Formula	Space group	Case	Theory	Remark	Result	expt.
InScAl₂Sb₄	I4̄	on the lattice of InGaAl2Sb4	vdW-DF2	-	calculated minimum direct band gap 0.877 eV	-
hcp cobalt	-	-1% uniaxial strain along [1-100]	GGA-PBEsol	-	calculated E_g 0.0 eV	unstrained Co (P63/mmc): band gap 0 eV (a metal, no gap)
delta′-dititanium nitride	-	+2% biaxial strain in the (001) plane, other dimensions held	GFN1-xTB (tight binding)	without LO-TO splitting	highest optical phonon frequency at Γ 303 cm⁻¹	-
Be₂Zn₄S₅Se	P3m1	-	HSE06	-	calculated E_g 3.1 eV	-
HfIr₄Al₃	P4/mmm	-	PET-OMat-S (machine-learned potential)	-	wavenumber of the lowest-lying optical phonon at the Brillouin zone centre (negative if imaginary) 78.19 cm⁻¹	-
ScIn₂GaN₄	R3m	-	DD-RSH-CAM	-	calculated E_g 2.4 eV	-
Rb₂ThCl₄IBr	Cm	-	GGA-PBEsol	-	wavenumber of the lowest-lying optical phonon at the Brillouin zone centre (negative if imaginary) 21.10 cm⁻¹; ⟨ε_∞⟩ 3.043; zero-frequency electronic refractive index (directional average) 1.744	-
In5NAs3Sb	R3m	at 1 GPa	r2SCAN+SOC	-	density of states within about 0.2 eV of the Fermi energy 0.073 states/eV per atom	-